Calculated properties

LDA gives the (110) facet of tetragonal Pd2Zn (No. 139) a surface energy σ of 1.86 J/m^2.
r2SCAN+rVV10 gives the (010) facet of monoclinic AlSb (No. 8) a surface energy σ of 0.69 J/m^2.
r²SCAN predicts that the (111) surface of Ca6CuSn2N (Fm-3m) (remark: may be polar) has a surface energy σ of 0.70 J/m^2.
r²SCAN gives the (010) facet of orthorhombic Ru2Al4Si (No. 62) a surface energy σ of 1.60 J/m^2.